PbCd4S3Se2 (C2/m, No. 12), manganese substituting for cadmium (Mn_Cd) (next to 3 S and 3 Se), 1 of 12 replaced; LDA (remark: doubtful: it includes the strain energy of another functional's geometry); substitution energy E_sub: 0.42 eV
MgZr2N (R3m, No. 160); PBEsol; mean atomic volume: 17.7 Å^3/atom